Computed values

According to r2SCAN, AuThLi (P4/nmm) has an enthalpy of formation of -0.51 eV/atom.
According to r²SCAN+rVV10, Ga2Pb2S5 (Pbca) has an enthalpy of formation of -0.79 eV/atom.
At the HSE06 level, ZnCu2SiTe4 (I-4) shows an enthalpy of formation of -0.32 eV/atom.
At the r2SCAN level, ZnSr2S3 (Pnma) shows an enthalpy of formation of -1.93 eV/atom.